In-Zn-O in the amorphous phase (In:Zn at. ratio 1:1), O atom (of a hydroxyl; neighbours Zn at 2.13 Å (which has 4 O), In at 2.19 Å (6 O), In at 2.20 Å (6 O); H at 1.010 Å; 1.01 Å from the defect) at interstitial H (charge +1; as a hydroxyl; nearest metals Zn at 2.4 Å, Zn at 2.6 Å, In at 2.6 Å, In at 2.8 Å and In at 3.0 Å) | LAK on r2SCAN geometries (remark: such values missed their lab check; a learned potential made the glass; the sign means little, as η is near 1) | oxygen-17 quadrupolar coupling C_Q: 3.99 MHz | asymmetry parameter of the nuclear quadrupole interaction: 0.96
amorphous InGaZnO4 generated with a cooling rate of 3 K/ps, O atom (bonded to 3 Ga; 3.53 Å from the defect) at interstitial H (charge -1; as a hydroxyl; nearest metals Zn at 2.4 Å, Ga at 2.5 Å, In at 2.6 Å, In at 2.7 Å and Zn at 3.0 Å) | DFT-r2SCAN (remark: such values missed their lab check; a learned potential made the glass; it may ionize in a larger cell; metals trap two of the electrons, and in HSE06 such forms are almost never as stable as charge +1; includes a lasting rearrangement of the glass) | oxygen-17 quadrupolar coupling C_Q: 4.40 MHz | asymmetry parameter of the nuclear quadrupole interaction: 0.59
Ga-Zn-O in the amorphous phase (Ga:Zn at. ratio 1:2), O atom (bonded to 1 Ga and 2 Zn; 3.62 Å from the defect) at an O vacancy (charge +2; the missing O was bonded to 4 Zn; nearest metals Zn at 2.2 Å, Zn at 2.6 Å, Zn at 3.0 Å, Ga at 3.1 Å and Zn at 3.2 Å) | DFT-r2SCAN (remark: such values missed their lab check; a learned potential made the glass) | oxygen-17 quadrupolar coupling C_Q: 4.40 MHz | asymmetry parameter of the nuclear quadrupole interaction: 0.87
amorphous In-Ga-Zn oxide (In:Ga:Zn = 3:1:1), O atom (bonded to 4 In at 2.06 to 2.20 Å), defect-free, quenched sample 4 | LAK on r2SCAN geometries (remark: such values missed their lab check; a learned potential made the glass) | oxygen-17 quadrupolar coupling C_Q: 1.22 MHz
amorphous multicomponent oxide with In, Ga and Zn cations in a mole ratio of 3:2:1, O atom (bonded to 1 In and 2 Ga; to 2 Ga without the defect; 3.91 Å from the defect) at an O vacancy (charge +2; the missing O was bonded to 4 In; nearest metals In at 2.4 Å, In at 2.6 Å, In at 2.6 Å, In at 2.7 Å and Ga at 3.8 Å) | HSE06 on r2SCAN geometries (remark: such values missed their lab check; a learned potential made the glass) | oxygen-17 quadrupolar coupling C_Q: 4.17 MHz
amorphous multicomponent oxide with In, Ga and Zn cations in a mole ratio of 2:1:1, O atom (bonded to 2 In and 1 Ga; 3.78 Å from the defect) at an O vacancy (charge +2; the missing O was bonded to 2 In and 1 Ga; nearest metals In at 2.2 Å, Ga at 2.7 Å, Zn at 2.7 Å, In at 2.7 Å and Zn at 3.0 Å) | LAK on r2SCAN geometries (remark: such values missed their lab check; a learned potential made the glass) | oxygen-17 quadrupolar coupling C_Q: 5.54 MHz
In-Zn-O in the amorphous phase (In:Zn at. ratio 5:1), O atom (of a hydroxyl; neighbours In at 2.27 Å (which has 5 O), In at 2.39 Å (6 O), In at 2.43 Å (6 O); H at 0.976 Å; 0.98 Å from the defect) at interstitial H (charge +1; as a hydroxyl; nearest metals In at 2.4 Å, In at 2.5 Å, In at 2.6 Å, In at 2.8 Å and In at 3.3 Å) | DFT-r2SCAN (remark: such values missed their lab check; a learned potential made the glass) | oxygen-17 quadrupolar coupling C_Q: -5.72 MHz | asymmetry parameter of the nuclear quadrupole interaction: 0.53
amorphous In-Ga-Zn oxide (In:Ga:Zn = 3:1:2), O atom (bonded to 3 In and 1 Ga at 1.87 to 2.52 Å), defect-free, quenched sample 1 | DFT-r2SCAN (remark: such values missed their lab check; a learned potential made the glass; the sign means little, as η is near 1) | oxygen-17 quadrupolar coupling C_Q: -3.02 MHz | asymmetry parameter of the nuclear quadrupole interaction: 0.91
amorphous In-Ga oxide (In:Ga = 2:1), O atom (bonded to 2 In and 2 Ga at 2.00 to 2.19 Å), defect-free, quenched sample 2 | LAK on r2SCAN geometries (remark: such values missed their lab check; a learned potential made the glass) | oxygen-17 quadrupolar coupling C_Q: -2.38 MHz
amorphous In-Ga-Zn oxide (In:Ga:Zn = 10:1:1), O atom (bonded to 2 In, 1 Ga and 1 Zn; 2.59 Å from the defect) at interstitial H (charge -1; as H on metal; nearest metals In at 1.9 Å, In at 2.0 Å, Ga at 2.8 Å, Ga at 3.0 Å and In at 3.1 Å) | HSE06 on r2SCAN geometries (remark: such values missed their lab check; a learned potential made the glass; usually not the lowest form at this charge) | oxygen-17 quadrupolar coupling C_Q: 3.56 MHz
amorphous multicomponent oxide with In, Ga and Zn cations in a mole ratio of 5:1:3, O atom (bonded to 3 In; 2.97 Å from the defect) at an O vacancy (charge 0; the missing O was bonded to 2 In and 2 Zn; nearest metals Zn at 1.7 Å, Zn at 1.8 Å, In at 2.4 Å, In at 2.7 Å and Zn at 2.7 Å) | DFT-r2SCAN (remark: such values missed their lab check; a learned potential made the glass) | oxygen-17 quadrupolar coupling C_Q: 5.38 MHz | asymmetry parameter of the nuclear quadrupole interaction: 0.39
Ga2O3 in the amorphous state, O atom (bonded to 3 Ga at 1.85 to 1.97 Å), non-defective cell, melt-quench realization 4 | r2SCAN with semicore states (remark: such values missed their lab check; a learned potential made the glass) | oxygen-17 quadrupolar coupling C_Q: 4.33 MHz